DFT results

Crystal, Space group, Functional, Remark, Result
CsCdRuCl6, C2, r2SCAN+rVV10, -, energy above hull 56 meV/atom; cohesive energy 3.21 eV/atom; density 3.32 g/cm³
ordered YGe0.5Si0.5, P2_1/m, r²SCAN, -, elastic constant (C46) 19.0 GPa
TlCaLaBr6, P-31c, r2SCAN+rVV10, -, electron density of states mass 41 m_e; effective density of conduction states at 300 K 6.6e+21 per cm³; distance to the next conduction band 0.00 eV; hole mass 0.81 m_e; hole density of states mass 0.78 m_e; effective density of valence states at 300 K 1.7e+19 per cm³
LaNi2In2, C2/m, r²SCAN, -, elastic constant (C11) 120 GPa; elastic constant (C12) 62.3 GPa; elastic constant (C13) 65.5 GPa; elastic constant (C22) 113 GPa; elastic constant (C23) 69.5 GPa; elastic constant (C33) 134 GPa
Sr2Ag4In3Al, P-4m2, r²SCAN, -, "electrons per atom (filled shells, Ag 4d) 9.8; band centre from the Fermi level (filled shells, Ag 4d) -5.16 eV; electrons per atom (filled shells, In 5s) 1.5; band centre from the Fermi level (filled shells, In 5s) -5.60 eV; electrons per atom (filled shells, In 5p) 2.6; band centre from the Fermi level (filled shells, In 5p) -2.19 eV"
C7H9FN2O2, P-1, r2SCAN + spin-orbit coupling, -, r2SCAN gap with the coupling 3.43 eV
LaAsO3, R3m, r²SCAN, -, volume 20.2 Å³/atom
Rb7SmFe6O2(PO4)8, P-1, r2SCAN+U, 4f levels left out; 4f moments left out, gap slope with pressure 33.1 meV/GPa; computed gap slope with log volume -1.67 eV; computed least direct gap slope with log volume -1.67 eV; log moment slope with log volume 0.00; hydrostatic bulk modulus 50.5 GPa